First-principles data

Calculations on a (2-1-12)-oriented LaTiSbO6 surface in P312, No. 149 (against: Si) with band alignment (HSE06, as a correction to r2SCAN+rVV10) yield a barrier for electrons from silicon by HSE06 of 0.70 eV, a barrier for holes from silicon by HSE06 of 2.88 eV and a limiting barrier from silicon by HSE06 of 0.70 eV.